| formula | symmetry | system | functional | remark | result |
|---|---|---|---|---|---|
| ordered In0.4Ga0.2Al0.4Sb | #44 | (100) face, 9.1 Å film | DFT (PBE) | - | electron affinity χ 3.86 eV |
| Li4CaN2 | #141 | Mg incorporated on the Li sublattice (Mg_{Li}) (12-fold site), 12.5% Mg | DFT (PBEsol) | doubtful | total spin moment per cell 0.140 Bohr magnetons; maximum site-projected spin moment 0.017 Bohr magnetons |